DFT results

r²SCAN run on rhombohedral IrCu3(01-18) surface (#166) finished: work function φ = 5.04 eV
r2SCAN+rVV10 run on tetragonal LaSnBi(001) surface (#129) finished: work function φ = 3.81 eV
r²SCAN run on D019 Mg3Al(20-21) surface finished: work function φ = 3.80 eV
r²SCAN run on Mn2Co3Si (Cmmm), (010) surface finished: work function φ = 4.72 eV
r²SCAN run on orthorhombic TaFeAs(013) surface (#62) finished: work function φ = 4.20 eV
r²SCAN run on LaHf3N4 (P63/mmc), (0001) surface finished: work function φ = 3.10 eV
r²SCAN run on MgNi2Si2 (I4/mmm), (001) surface, no spin finished: work function φ = 3.42 eV
r²SCAN run on orthorhombic FeSiB(151) surface (#63) finished: work function φ = 4.73 eV